Simulation summary

InAl₇N₈ (Cm), Hf at the Al position (Hf_Al), at the 4b lattice site of an ordered alloy, with 4 nitrogen neighbours averaging 1.89 Å from the site, hafnium at a chemical potential of -4.1 eV and aluminum at -3.06 eV, taking the pure elements as zero by r2SCAN with HSE06 band edges (remark: a lower state may be missing; not checked against measurements) -> E_form at the VBM (q = +1) -1.19 eV, ΔHf (EF = E_VBM + Eg/2) 1.07 eV
dissociative electron ionisation of an isolated NHCl molecule giving neutral NCl, H⁺ and 2 outgoing electrons by B2GP-PLYP-D3(BJ)//ωB97X-D3(BJ) (remark: not checked against measurements) -> thermochemical onset at 0 K 16.79 eV
reaction TeO₂Br₂(g) → TeOBr₂(g) + O(g) by ωB97M-V//ωB97X-D3(BJ) (remark: not checked against measurements) -> bond cleavage energy at 0 K 1.96 eV
gaseous Ti(O)H2, name: dihydridooxotitanium by ωB97M-V without VV10//ωB97X-D3(BJ) -> μ 3.96 D
gas-phase electron-impact dissociative ionization GaCl₂(OH) + e⁻ → OH⁺ + GaCl₂ + 2e⁻ by B2GP-PLYP-D3(BJ)//ωB97X-D3(BJ) (remark: not checked against measurements) -> thermochemical onset at 0 K 17.17 eV
amorphous indium-gallium oxide (3:1 In:Ga), O atom (bonded to 3 In; 3.03 Å from the defect) at interstitial H (charge -1; as a hydroxyl; nearest metals In at 2.7 Å, In at 2.7 Å, In at 2.7 Å, In at 2.8 Å and In at 2.9 Å) by r2SCAN meta-GGA (remark: not checked against measurements; a learned potential made the glass; it may ionize in a larger cell; metals trap two of the electrons, and in HSE06 such forms are almost never as stable as charge +1; without the cell's charged background, about 0.2 eV higher per unit of positive charge; with the core hole its sign may differ) -> initial-state O 1s binding energy relative to the average for oxygen in the defect-free film -0.41 eV, change in the atom's initial-state O 1s binding energy on introducing the defect -0.35 eV
the aqueous reaction SiF3(NHSiH3) + NH2OH → SiF3(ONH2) + SiH3(NH2), undissociated molecules at 1 mol/L in pure water, no explicit solvent by ωB97M-V/SMD//B3LYP-D4 (remark: checked against only a few measurements) -> Gibbs free energy of reaction at 25 °C -12.3 kJ mol⁻¹, electronic reaction energy ΔE -9.1 kJ mol⁻¹
reaction Ru(CH3C(CH)C(CH2)CH3)(CO)3* → Ru(CO)3* + CH3C(CH)C(CH2)CH3* on Ru/Si-terminated CsCl-type RuSi(110) by rev-vdW-DF2 (remark: this method missed its lab check; the barrier may be too low, as DFT didn't follow the whole path) -> intrinsic activation energy of the surface step, from the adsorbed reactant 0.42 eV
OH-terminated amorphous InGaZnO₄ (6.9 OH nm⁻²), reaction O-H* + SiHCl3 → O-SiHCl2* + HCl (first ligand exchange), lateral cell size 1.16 nm² by HSE06-D3(BJ)//r2SCAN+rVV10 (remark: r2SCAN+rVV10 missed its lab check on barriers; a higher saddle may lie on the way; one patch of a glass that a learned potential made) -> ΔETS (vs. separated reactants) -0.92 eV, reverse energy barrier from the product state before desorption 0.36 eV
the aqueous cleavage of the Si-O bond of Si(CH3)3-OSi(OH)3 (a cluster model of a silylated oxide or low-k film) by water (helped by H3PO4), 3 further explicit waters, etchant at 1 mol/L, direct path with no adduct by r2SCAN-D4/SMD//B3LYP-D4 (remark: this method missed its lab check; the change with temperature is unreliable) -> decadic logarithm of the Eyring–Polanyi rate per bond in s⁻¹ at 80 °C with etchant at 1 mol dm⁻³ -3.1, decadic logarithm of the Eyring–Polanyi rate per bond in s⁻¹ at 160 °C with etchant at 1 mol dm⁻³ -2.1
amorphous TiO₂ surface with an OH density of 4.1 nm⁻², reaction O-[C6H11]* + HfCl4 → O-HfCl3* + [C6H11]Cl at a full inhibitor layer of 3-hexyne (bound by hexyne + H* → C6H11*; 2.7 per nm²), slab cell with a surface area of 1.46 nm² by optB88-vdW//r2SCAN+rVV10 (remark: not checked against measurements; an unconfirmed saddle; one patch of a glass that a learned potential made) -> saddle-point energy relative to the isolated reactants 0.13 eV, Ea from the adsorbed state 1.97 eV
α-cristobalite SiO₂(101) surface with 4.9 single silanol groups per nm², Si atom (bonded to 2 H, and to O of the surface) of intact adsorbed SiH2, surface concentration Γ = 0.61 nm⁻² by r2SCAN ΔSCF on r2SCAN+rVV10 geometries (remark: not checked against measurements; at best metastable, as a reacted form is lower) -> silicon 2p3/2 core-electron binding energy shift (ΔCEBE) from Si bonded to 2 H in gaseous SiH₂ -2.24 eV, ΔBE_initial(Si 2p3/2) vs. Si bonded to 2 H in SiH₂(g) -0.64 eV, final-state relaxation contribution to the Si 2p3/2 chemical shift from silicon bonded to 2 hydrogen atoms in the free SiH₂ molecule -1.60 eV
the gas-phase protolysis NbCl5 + H2O2 → Nb(OOH)Cl4 + HCl by transition-state theory with Eckart tunneling on ωB97M-V//ωB97X-D3(BJ) (remark: this method missed its lab check on rates) -> common logarithm of the limiting high-pressure reaction probability per collision at 100 °C -7.2, common logarithm of the limiting high-pressure reaction probability per collision at 200 °C -6.7, common logarithm of the limiting high-pressure reaction probability per collision at 300 °C -6.3, common logarithm of the limiting high-pressure reaction probability per collision at 400 °C -6.0
sphalerite-type Al₀.₆₇Sc₀.₃₃N with 6.25% Be occupancy of the cation sites and a compensating vacancy fraction of 2.08% on the N sites, σ = 0, single SQS configuration, Al₂₉Sc₁₆Be₃N₄₇ by DFT (PBEsol) (remark: not checked against measurements) -> a-axis lattice parameter 4.509 Å
HfC (Fm3̄m), vacancy-mediated migration of Cu, occupying the C lattice site, associated with a missing C atom by PBEsol on r2SCAN geometries (remark: not checked against measurements) -> solute–vacancy binding energy (positive = attractive) 0.14 eV
reaction Si(CH3)2(N(CH3)2)* → N(CH3)2* + Si(CH3)2* on Mo(110) by rev-vdW-DF2 -> transition-state N–Si bond length for the bond being broken 2.69 Å, imaginary frequency of the transition state (magnitude, rigid slab) 153 cm-1, q_ads(TS), net Bader charge -0.59 e, ZPE(TS) − ZPE(reactant state) -0.08 eV
polar orthorhombic (Pca21) ZrO₂ with Al on 6.25% of the cation sites and compensating vacancies on 1.56% of the O sites, (001) film, 0% biaxial strain, one Zr₃₀Al₂O₆₃ SQS by r2SCAN+rVV10 -> mean atomic charge of Al from Bader analysis 2.59 e, mean atomic charge of Zr from Bader analysis 2.69 e, mean atomic charge of O from Bader analysis -1.36 e
gas-phase DEA reaction ClF₄ + e⁻ → ClF₃ + F⁻ by PBE0-D3(BJ)//ωB97X-D3(BJ) (remark: not checked against measurements) -> thermochemical onset at 0 K -2.48 eV
intermediate 1 for Si-N scission in SiF₃-N(SiH₃)₂ (Si3N4 cluster model) by aqueous OH⁻, 3 further explicit waters, etchant at 1 mol/L, associative path; at this point: adduct by B3LYP-D4/C-PCM -> distance between the central Si and the leaving N 1.752 Å, new Si–O bond length 1.671 Å, ∠(new ligand–central atom–leaving group) 123 °
ML α-In₂Se₃, relaxed from a polar start, fourfold metal below and sixfold above by PBEsol with spin-orbit coupling (remark: not checked against measurements; another form is lower than the polar one) -> Ev(Γ) vs. top-surface vacuum level -6.291 eV, E_CBM(Γ) − E_vac (top side) -5.523 eV
gas-phase reaction SiCl2(thf) → SiCl2 + THF, thf: tetrahydrofuran by CCSD(T)//PBE0-D3(BJ) (remark: not checked against measurements) -> BDE_298 77.3 kJ mol⁻¹
F on O's site in amorphous In-Ga-Zn oxide (In:Ga:Zn = 1:3:2), at an O site originally bonded to Ga at 1.84 Å, Ga at 1.85 Å, Zn at 1.99 Å by HSE06 (relaxed in HSE06) (remark: a learned potential made the glass; not checked against measurements; one site in one model) -> reaction energy for filling the oxygen vacancy with ½F₂ (charge state 0 → +1, Fermi level at the CBM, negative if favorable) -3.60 eV, reaction energy for filling the oxygen vacancy with ½F₂ (charge state +2 → +1, Fermi level at the CBM, negative if favorable) -4.65 eV
amorphous Ru65B35, melt-quenched by LDA on PBEsol geometries (remark: a learned potential made the glass) -> DOS at the Fermi level 0.74 states/(eV atom)
α-Ga₂O₃, Fe at an interstitial site (Feᵢ), RTA at 300 K, q = +2, S = 4/2, n_def = 1×10²⁰ cm⁻³, without phonon–carrier scattering by PBEsol (partly with r2SCAN force constants) + T-matrix and Boltzmann transport (remark: the same calculation in r2SCAN missed its lab check on dopants that give free carriers; the defect's scattering is probably a little low; leaves out scattering by the defect's spin or reorientation) -> phonon frequency at 50% cumulative lattice thermal conductivity 2.2 THz, phonon MFP Λ at κ_cum/κL = 50% 54 nm